Simulation summary

| Crystal | Symmetry | System | Functional | Slab thickness between the outermost non-H nuclei [Å] | Smallest separation between two non-hydrogen atoms [Å] |
|---|---|---|---|---|---|
| ordered Sn₀.₂₅Ge₀.₇₅ | P3m1, no. 156 | (112̄0) face, 8.4 Å layer with hydrogen surface passivation | DFT-PBE | 6.495 | 2.482 |
| SiGe | Pnma | (100) surface, 13.1 Å film, hydrogen-capped | DFT-PBE | 10.56 | 2.374 |
| ordered Ge₀.₂₅Si₀.₇₅ | R3m, no. 160 | (112̄0) face, 5.8 Å layer with hydrogen surface passivation | DFT-PBEsol | 3.896 | 2.343 |
| c-Si | - | (110) face, 7.7 Å layer with hydrogen surface passivation | DFT-PBEsol | 5.734 | 2.345 |
| 3C-CSi | F4̄3m, no. 216 | (110) face, 20.1 Å layer with hydrogen surface passivation | DFT-PBE | 18.59 | 1.879 |
| Ge | Ia3̄, no. 206 | (110) face, 4.9 Å layer with hydrogen surface passivation | DFT (LDA) | 4.639 | 2.391 |
| ordered Si₀.₅Ge₀.₂₅Sn₀.₂₅ | Pmma, no. 51 | (100) face, 6.0 Å layer with hydrogen surface passivation | DFT (LDA) | 4.259 | 2.338 |